r2SCAN+rVV10 run on wurtzite Al0.67Sc0.33N(0001) capacitor with short-circuited Pt(111) electrodes, 8 cation planes thick, ordered alloy with zigzag chains of the rarer cation, fcc Pt strained to fit the film, abrupt single-domain model, with Mo in place of the metal of the electrode's first plane at its top interface, polarized toward the top interface, at the interface that the polarization points away from (remark: not checked against measurements; an electrode reconstructed) finished: distance from the film's outermost cations to the electrode's first plane = 2.56 Å, buckling of the electrode's first plane = 0.40 Å, Bader charge of the nearer half of the electrode = 0.06 e/nm², mean Bader charge of the film's outermost N = -1.83 e, greatest height of the film's N beyond its outermost cations = 0.49 Å
binary-encounter-Bethe (BEB) theory on G0W0 levels//ωB97X-D3(BJ) run on gaseous W(CO)5(py), name: pentacarbonyl(pyridine)tungsten (remark: not checked against measurements) finished: electron-impact ionization rate coefficient (Maxwellian electrons, kT = 2 eV) = 2e-15 m³/s, electron-impact ionization rate coefficient (Maxwellian electrons, kT = 3 eV) = 1.1e-14 m³/s, electron-impact ionization rate coefficient (Maxwellian electrons, kT = 5 eV) = 5.3e-14 m³/s, electron-impact ionization rate coefficient (Maxwellian electrons, kT = 10 eV) = 2.5e-13 m³/s
B3LYP-D4/C-PCM with no outer waters run on aqueous [Rh(C2H7NO)(H2O)4]³⁺ ion, octahedral, singlet, ligand bound by 1 alcohol OH and 1 amine N, protonated at coordinated alcohol O; ligand, in any protonation state: ethanolamine (remark: a structure keeps a stray imaginary mode) finished: bond length from Rh to the ligand's amine N = 2.028 Å, bond length from Rh to the ligand's alcohol OH = 2.039 Å, shortest bond length from Rh to water = 2.047 Å, longest bond length from Rh to water = 2.102 Å
r2SCAN+rVV10 run on hydroxylated α-Al2O3(0001), with 15.3 bridging OH per nm², reaction O-H* + Cu(hfac)2 → O-Cu(hfac)* + Hhfac (first ligand exchange), 1.37 nm² cell (remark: this method missed its lab check on barriers; crowded by its periodic images) finished: activation barrier (from the adsorbed state) = 1.27 eV, transition-state energy (relative to the separated reactants) = -0.74 eV, reverse barrier (from the adsorbed products) = 0.12 eV
LDA run on wurtzite Al0.67Sc0.33N with Hf on 2.08% of the cation sites and C on 2.08% of the anion sites, stress-free, one quasi-random Al31Sc16HfCN47 cell, uniform polarization reversal through the layered hexagonal structure (remark: not checked against measurements) finished: switching barrier = 43.4 meV per formula unit, energy of the reversed state relative to the start, with the dopants left in place = 8.2 meV per formula unit, spontaneous polarization (half the charge switched along c) = 101.6 μC/cm²
r2SCAN ΔSCF on r2SCAN+rVV10 geometries run on bare Cu(111), surface Cu atom (bonded to 9 Cu, and to N of the adsorbate; 0.1 Å above the adsorbate-free surface's top heavy atom; one of 4 alike) beside the adsorbed product of the step N2H4 → NH2* + NH2* (N2H4 dissociates at its N-N bond), coverage 1.14 per nm² (remark: the product may have lower forms) finished: core-level Cu 2p3/2 binding energy (from the Fermi level, calibrated to one measured line) = 932.50 eV, core-level Cu 2p3/2 binding-energy shift (relative to the substrate's own line) = -0.31 eV, initial-state part of the Cu 2p3/2 shift (relative to the substrate's own line) = -0.14 eV, final-state (screening) part of the Cu 2p3/2 shift (relative to the substrate's own line) = -0.17 eV
RPBE on rescaled r2SCAN geometries run on cubic Mo3Al (space group Pm-3n, no. 223), P at an interstitial site, in 1 bar PH3 + 1 bar H2, provided no compound precipitates (remark: not checked against measurements) finished: log10 of the solubility in P atoms per host atom (100 °C) = -54.6, log10 of the solubility in P atoms per host atom (400 °C) = -29.8, log10 of the solubility in P atoms per host atom (800 °C) = -18.2
PBEsol on r2SCAN geometries run on cubic RuSi (space group Pm-3m, no. 221), vacancy-mediated migration of Y, substitutional on the Si site, paired with V_Si (remark: not checked against measurements; activation energies built on it missed their lab check) finished: migration barrier (in all three dimensions) = 2.55 eV, top of the highest hop in which the guest moves (above the lowest guest-vacancy pair) = 2.55 eV
r²SCAN run on amorphous indium gallium zinc oxide with an atomic ratio of In:Ga:Zn = 2:1:1, O atom (bonded to 3 In and 1 Zn; 3.34 Å from the defect) at interstitial H (charge +1; as a hydroxyl; nearest metals Zn at 2.5 Å, In at 2.5 Å, Ga at 2.7 Å, In at 2.7 Å and In at 2.9 Å) (remark: not checked against measurements; a learned potential made the glass; includes a lasting rearrangement of the glass; without the cell's charged background, about 0.2 eV higher per unit of positive charge; with the core hole its sign may differ) finished: initial-state O 1s binding-energy shift (relative to its element's mean in the defect-free film) = -0.46 eV, initial-state O 1s binding-energy shift (relative to the same atom without the defect) = 0.15 eV
optB88-vdW//rev-vdW-DF2 run on decomposition of surface-bound RuOF4 to surface-bound RuOF3 and F on Ru(0001) already carrying 11.8 F adatoms per nm², surface cell area 1.02 nm² (remark: the same calculation in rev-vdW-DF2 missed its lab check on clean surfaces' barriers) finished: activation barrier from the adsorbed reactant = 1.13 eV, energy of the transition state relative to the gas-phase reactant = 0.76 eV
HSE run on monoclinic InGaZnO4 (space group P2/m, no. 10), defect pair of antisite Zn on the Ga sublattice and a vacancy on the O sublattice, Ga and Zn ordered in rows, charge 0, spin 1/2, on the O site with 2 Ga and 2 Zn at a mean 1.99 Å, about Cs symmetry, nucleus: O with 2 Ga at 1.87 to 1.95 Å and 2 Zn at 2.05 to 2.21 Å, 2.21 Å from the atom with the most spin, mean of 2 alike (remark: this charge is never the stable one) finished: principal ¹⁷O hyperfine value (smallest in size) = -51.8 MHz, principal ¹⁷O hyperfine value (middle in size) = -52.2 MHz, principal ¹⁷O hyperfine value (largest in size) = -68.0 MHz, core-polarization part of the isotropic ¹⁷O hyperfine coupling = 3.16 MHz
r2SCAN-D4//ωB97X-D3(BJ) run on gas-phase dissociative electron attachment e⁻ + Pd(NH2)(acac) → Pd(acac) + NH2⁻, acac: acetylacetonato (remark: not checked against measurements) finished: thermochemical threshold energy at 0 K = 1.82 eV
GGA-PBEsol run on diamond cubic Si (space group Fd-3m), Te on Si's site, neutral (remark: rough, as its electronic state depends on the k-points; sensitive to a small gap between the defect's levels) finished: on-site force constant of Te (softest direction) = 7.5 eV/Å², on-site force constant of Te (intermediate direction) = 7.5 eV/Å², on-site force constant of Te (stiffest direction) = 8.6 eV/Å²
RPBE run on W_Co at the Si-terminated CoSi2(111)/N-terminated WC-type TaN(0001) coincidence interface, area per solute 0.86 nm², supercell with 7:12 surface cells, rotation angle 10.9°, in-plane strains in TaN of -2.2% and -2.2% (remark: not checked against measurements; an idealized interface, with no sites tried inside the TaN; a lower structure may exist; the clean interface may be only metastable) finished: segregation energy from its most stable form, off the lattice sites beside an empty Co site, in bulk CoSi2 (negative if bound) (most stable site) = -2.48 eV
harmonic transition-state theory on r2SCAN+rVV10//rev-vdW-DF2 run on reaction AlH(CH3)2* → Al(CH3)2* + H* on Al-terminated γ-TiAl(110) precovered with 17.5 Al per nm², surface cell area 1.37 nm² (remark: the same calculation in rev-vdW-DF2 missed its lab check on clean surfaces' barriers; an adsorbed state may be short-lived; the slab's lower magnetic state isn't used) finished: log10 of the forward rate constant in s⁻¹ (200 °C) = 8.2, log10 of the forward rate constant in s⁻¹ (300 °C) = 9.2, log10 of the forward rate constant in s⁻¹ (400 °C) = 10.0, log10 of the backward rate constant in s⁻¹ (300 °C, per site at unit coverages) = 11.5
r2SCAN-D4//ωB97X-D3(BJ) run on gas-phase proton-transfer reaction MoO2(CH3O)Cl + CH3OH → MoO2(CH3O)2 + HCl (remark: the same calculation in ωB97M-V missed its lab check on transition metals' reaction enthalpies) finished: reaction enthalpy at 298 K = 14.5 kJ/mol
RPBE on r2SCAN+rVV10 geometries run on one Nb atom on free-standing monolayer 1H-MoS2 with Re in place of one Mo (remark: the same calculation in r2SCAN+rVV10 missed its lab check) finished: energy relative to the free atom (at the transition state for passing through) = -1.06 eV, energy relative to an adatom on the pristine sheet (at the transition state for passing through) = 1.10 eV
CCSD(T) with measured sublimation enthalpies and rev-vdW-DF2's formation energy of the solid run on reaction Ni(CH2CHCH2)Cp(g) + 5 AlH3(N(CH3)3)(g) → NiAl3(s) + AlH2(CH2CHCH2)(g) + AlCp(g) + 5 N(CH3)3(g) + 13/2 H2(g) finished: reaction enthalpy at 298 K = 0.45 eV
HSE run on rhombohedral BaTiO3 (space group R3m), Zr on Ba's site, with the pure elements as reservoirs (remark: not converged with the cell's size; a hybrid suits this metal reservoir poorly; not checked against measurements) finished: formation energy with Fermi level at valence band top (charge +1) = -1.87 eV
rev-vdW-DF2 run on the reaction HF* → F* + H* on Si-terminated PtSi(011) (axes b < a < c) precovered with 5.7 F per nm², 1.58 nm² cell (remark: this method missed its lab check on clean surfaces' barriers; the surface itself rearranges; the layer rearranges into a lower form than its reference; counts from the reactant's rearranged layer; the top may be too high, as its layer is in a higher form than the reactant's) finished: activation barrier from the adsorbed reactant = 1.16 eV
PBE0-D3(BJ)/SMD//B3LYP-D4 run on oxidation in aqueous solution of the Si-Si bond in SiF-Si at a corner atom of a ten-silicon-atom cage capped with H, mimicking a (111) face, by H2O2 together with HCl, stepwise oxidation by 1 molar preassociated etchant with 3 added explicit waters (remark: this method missed its lab check) finished: Gibbs energy of the reactant complex relative to the separated reactants (25 °C) = 29.4 kJ/mol, Gibbs energy of the intermediate relative to the separated reactants (adduct, 25 °C) = 91.9 kJ/mol, Gibbs energy of the second transition state relative to the separated reactants (Si-O forms, Si-Si breaks, O-O breaks and H transfer, 25 °C) = 91.4 kJ/mol, Gibbs energy of the product complex relative to the separated reactants (25 °C) = -458.0 kJ/mol
r²SCAN run on amorphous indium zinc oxide with an atomic In:Zn ratio of 1:5, Zn atom (bonded to 4 O; 3.98 Å from the defect) at an O vacancy holding two H (charge 0; as two H on metals; the missing O was bonded to 4 Zn; nearest metals Zn at 1.9 Å, Zn at 1.9 Å, Zn at 2.3 Å, Zn at 2.4 Å and Zn at 3.1 Å) (remark: not checked against measurements; a learned potential made the glass; with the core hole its sign may differ) finished: initial-state Zn 1s binding-energy shift (relative to its element's mean in the defect-free film) = 0.28 eV, initial-state Zn 1s binding-energy shift (relative to the same atom without the defect) = -0.09 eV
RPBE//rev-vdW-DF2 run on reaction AlI3* → AlI2* + I* on Al-terminated θ-CuAl2(001) precovered with 2.2 Me-amd per nm², 1.83 nm² cell, Me-amd: N,N'-dimethylacetamidinate (remark: the layer rearranges into a higher form than its reference, and a lower one may exist; the layer has a lower arrangement that the search missed) finished: activation barrier from the adsorbed reactant = 0.64 eV
RPBE//rev-vdW-DF2 run on splitting of surface-bound N2H4 into 2 surface-bound NH2 fragments on iridium(111) with a pre-existing fluorine coverage of 7.8 atoms per nm², surface cell area 1.03 nm² (remark: any barrier to entering the layer is left out) finished: energy of the transition state relative to the gas-phase reactant = -1.90 eV
r2SCAN-D4//ωB97X-D3(BJ) run on reactant complex of the gas-phase protolysis Ti(N(CH3)2)4 + CH3CH(CH3)OH → Ti(CH3CH(CH3)O)(N(CH3)2)3 + HN(CH3)2, singlet spin state (remark: not checked against measurements) finished: enthalpy at 298 K relative to the separated reactants = -29.9 kJ/mol
optB88-vdW//rev-vdW-DF2 run on reaction NiCp2* → Ni(Cp)* + (Cp)* on Ni(111) (remark: the same calculation in rev-vdW-DF2 missed its lab check; the path may rise further; only an estimate, as no saddle converged) finished: activation barrier from the adsorbed reactant = 0.55 eV, energy of the transition state relative to the gas-phase reactant = -1.09 eV
r2SCAN+rVV10 run on Ca/Mo co-substituted ZrO2 (monoclinic, P21/c) with cation fractions of 6.25% and 6.25%, respectively, unstressed, disorder represented by a single Zr28Ca2Mo2O64 quasirandom cell (remark: not checked against measurements) finished: mean optical permittivity = 5.07
r²SCAN run on amorphous indium gallium oxide with an atomic In:Ga ratio of 3:1, O atom (bonded to 1 In and 2 Ga; 3.21 Å from the defect) at an O vacancy (charge 0; the missing O was bonded to 2 In and 2 Ga; nearest metals Ga at 1.7 Å, In at 2.3 Å, Ga at 2.4 Å, In at 2.5 Å and Ga at 3.5 Å) (remark: such values missed their lab check; a learned potential made the glass; the structure isn't a minimum in HSE06; it may ionize in a larger cell) finished: quadrupole coupling C_Q of ¹⁷O = 3.72 MHz, field-gradient asymmetry η = 0.23
PBEsol on r2SCAN+rVV10 geometries run on free-standing Hf0.5Zr0.5O2 slab (parent phase: polar orthorhombic Pca21, orientation: (001), cation layers: 6), polar axis c, Hf and Zr in alternating planes, 1×2 cell, with 2 OH⁻ on the positive face and 2 H⁺ on the negative face, doped with 1 Mg for Hf and 1 O vacancy per 53 Å² cell, dopants in the middle layers (remark: not checked against measurements; the doped film is only metastable; includes a rearrangement of a face) finished: solution energy (taking up rock-salt MgO and giving off monoclinic HfO2) = 0.827 eV per Mg
HSE run on rutile TiO2, substitutional Er impurity at the Ti site (remark: the host's gap is unsure; not checked against measurements; 4f levels left out) finished: transition level above valence band (+1/-1) = 0.63 eV, transition level below conduction band (+1/-1) = 2.78 eV
DD-PBE0 run on an O vacancy holding one H in amorphous In-Y oxide (In:Y = 5:1), mean over sites (remark: a learned potential made the glass; not checked against measurements; some of its traps are shallow in r2SCAN, and may ionise in a larger cell) finished: transition level below conduction band (+1/-1) = -0.40 eV, transition level below conduction band (+1/-1, after any downhill hop at each charge) = -0.47 eV
HSE run on monoclinic ordered Ga0.125Al0.875N (space group Cm, no. 8), substitutional Re impurity at the Ga site, atomically ordered alloy finished: emission width at 300 K (electron capture at charge +2) = 0.62 eV